First-principles data

Pb$_3$Sn$_2$SeTe$_4$ in Imm2; MACE-MPA-0 (machine-learned potential) (remark: without LO-TO splitting); highest zone-center phonon frequency 135 cm⁻¹
CoNi$_3$Cu$_2$ in Pmn2$_1$; PBEsol (remark: without LO-TO splitting); highest zone-center phonon frequency 299 cm⁻¹
CsAuSe$_2$S in C2/c; PBEsol (remark: without LO-TO splitting); highest zone-center phonon frequency 313 cm⁻¹
HfSn3S4Se4 in Cm; MACE-MPA-0+D3(BJ) (machine-learned potential) (remark: without LO-TO splitting); highest zone-center phonon frequency 300 cm⁻¹